Calculated properties

compound & space group & system & method & average DOS within approximately ±0.4 eV of the Fermi level [states/eV per atom] \\
\hline
Au$_8$Pd$_3$ & C2/m, no. 12 & neutral Au self-interstitial (Au$_{i}$), supercell size: 33 atoms & hybrid DFT (HSE06) & 0.236 \\
LaIrPtGa2 & Cmme & Co substituting for Pt, 1 in 6 & hybrid DFT (HSE06) & 0.401 \\
Zn$_2$AgSc & F-43m, no. 216 & neutral missing Zn atom (v$_{Zn}$) (next to 4 Sc and 4 Zn), supercell size: 32 atoms & r²SCAN+SOC & 0.439 \\
NaCl-type indium monotelluride & - & Sc incorporated on the In sublattice (Sc$_{In}$), site fraction 1/16 & v2-sregTM & 0.444 \\